| formula | space group | case | functional | remark | result |
|---|---|---|---|---|---|
| PbMnWO6 | P312 | on the lattice of BaMnWO6 | WC | - | maximum spin magnetic moment on a single atom 2.686 μ_B |
| InCu<sub>2</sub>BSe<sub>4</sub> | Aem2, orthorhombic | - | r2SCAN0 | - | median optical transition energy 6.103 eV |
| Ta2W2Ru | I4/mmm | - | LDA | - | ΔH<sub>f</sub> -0.18 eV atom⁻¹ |
| OsLa<sub>5</sub>Se<sub>4</sub> | I4/m, tetragonal | - | PET-OMat-S (machine-learned potential) | - | B<sub>0</sub> 59 GPa |
| Ag3AlB8 | P6/mmm | - | PET-MAD-S 1.6 (machine-learned potential) | - | volume 10.0 Å³/atom |
| TaZr<sub>3</sub>C<sub>2</sub> | C2/m, monoclinic | - | LDA | doubtful: it includes the strain energy of another functional's geometry | energy per atom referenced to the P-3m1 atomic arrangement -32.71 meV/atom |
| Ca<sub>2</sub>TeCl<sub>2</sub> | P-3m1, trigonal | - | DD-r2SCANH | - | theoretical bandgap energy 4.36 eV |
| ZnY<sub>2</sub>Si | P4/mmm, tetragonal | - | r2SCAN | without LO-TO splitting | ω<sub>max</sub>(Γ) 253 cm-1 |
| Al<sub>4</sub>Cu<sub>2</sub>PtCo | P4mm, tetragonal | - | SevenNet-0 (machine-learned potential) | - | Hill-averaged shear modulus G<sub>H</sub> 18.39 GPa; Young's modulus (Voigt–Reuss–Hill average) 52.81 GPa; c<sub>11</sub> 149.7 GPa; c<sub>12</sub> 140.0 GPa; c<sub>13</sub> 131.6 GPa; c<sub>33</sub> 140.9 GPa |
| AgGaTeS | I212121 | - | LDA | - | average electron effective mass 0.07 mₑ |
| PtSiGe | P4/nmm | - | PBEsol | - | electronic density of states near the Fermi level (within about 0.4 eV) 0.343 states/eV per atom |
| Co<sub>3</sub>Ni | P4/mmm, tetragonal | - | MACE-MPA-0 (machine-learned potential) | without LO-TO splitting | ω<sub>max</sub>(Γ) 235 cm-1 |
| Ti<sub>4</sub>C<sub>3</sub>O | Cmmm, orthorhombic | - | HSE12s | - | volume 9.8 Å³/atom |
| TiNb2Ge2 | P4/mbm | - | PBEsol | - | electronic density of states near the Fermi level (within about 0.2 eV) 0.346 states/eV per atom |
| MgAuSb | F-43m | +2% biaxial strain in the (001) plane, other dimensions held | r2SCAN | - | lowest zone-centre optic mode frequency (negative when imaginary) 106.7 cm-1 |
| In<sub>5</sub>Au<sub>3</sub>Ag<sub>3</sub>Sn | P3m1, trigonal | - | WC | doubtful | electronic density of states near the Fermi level (within about 0.4 eV) 0.417 states/eV per atom |
| PdPt<sub>2</sub>Ni<sub>2</sub>Ru | P4/mmm, tetragonal | - | PBEsol | - | lattice parameter a 2.691 Å; c-axis length 10.92 Å; D<sub>calc</sub> 15.02 g/cm3; mean NN distance 2.615 Å; minimum distance from Ru to its nearest neighbors 2.691 Å; largest Ru–ligand distance in the first coordination shell 2.695 Å |
| Rh<sub>2</sub>CoFe<sub>5</sub> | P4/mmm, tetragonal | - | r2SCAN | doubtful: it includes the strain energy of another functional's geometry | ΔH<sub>f</sub> -0.18 eV atom⁻¹ |
| BaAg2 | P6/mmm | - | HSE06 | - | theoretical bandgap energy 0.00 eV |
| Y2CoPtGa4Al8 | I4/mmm | - | r2SCAN | - | D<sub>calc</sub> 5.460 g/cm3; mean NN distance 2.500 Å; lattice parameter a 5.851 Å; c-axis length 16.46 Å; average distance from the Co site to its 8 nearest neighbors 2.402 Å |
| Hf<sub>4</sub>N<sub>2</sub>O<sub>5</sub> | I4cm, tetragonal | - | PBEsol | - | volume 11.5 Å³/atom |
| MgCdZn4Te6 | P3m1 | - | PET-OMAD-S (machine-learned potential) | - | volume 29.9 Å³/atom |
| ordered Sc<sub>4.5</sub>In<sub>1.5</sub>N | P-3m1, trigonal | - | HISS | - | electronic density of states near the Fermi level (within about 0.4 eV) 0.696 states/eV per atom |
| Bi<sub>6</sub>NbO<sub>12</sub> | R-3, rhombohedral | - | PBEsol | - | volume 14.9 Å³/atom |